| Compound | Space group | Theory | Result |
|---|---|---|---|
| TiSn2O4 | #135 | HSE06 | complexity factor of the holes in HSE06 3.4; hole mass in HSE06, in the lightest direction 1.26 mₑ; hole mass in HSE06, in the heaviest direction 1.52 mₑ; least vertical distance from the holes' band to the next, near its edge, in HSE06 0.00 eV; assured complexity factor of the holes in HSE06 3.4; assured density-of-states mass of the holes in HSE06 3.03 mₑ |
| AgCdInS3 | #8 | HSE06 | complexity factor of the holes in HSE06 6.4; hole mass in HSE06, in the lightest direction 0.31 mₑ; least vertical distance from the holes' band to the next, near its edge, in HSE06 0.34 eV; assured complexity factor of the holes in HSE06 4.9; assured density-of-states mass of the holes in HSE06 2.04 mₑ |
| RbPSe3 | #152 | HSE06 | complexity factor of the holes in HSE06 3.0; hole mass in HSE06, in the lightest direction 1.57 mₑ; least vertical distance from the holes' band to the next, near its edge, in HSE06 0.01 eV; assured complexity factor of the holes in HSE06 3.0; assured density-of-states mass of the holes in HSE06 4.89 mₑ |
| rhombohedral YOF | R-3m | HSE06 | complexity factor of the holes in HSE06 5.4; hole mass in HSE06, in the lightest direction 1.84 mₑ; least vertical distance from the holes' band to the next, near its edge, in HSE06 0.40 eV; assured complexity factor of the holes in HSE06 5.4; assured density-of-states mass of the holes in HSE06 8.44 mₑ |
| ZnBe2S3 | Cc | HSE06 | complexity factor of the holes in HSE06 1.6; hole mass in HSE06, in the lightest direction 0.44 mₑ; hole mass in HSE06, in the heaviest direction 1.57 mₑ; least vertical distance from the holes' band to the next, near its edge, in HSE06 0.01 eV; assured complexity factor of the holes in HSE06 1.6; assured density-of-states mass of the holes in HSE06 1.09 mₑ |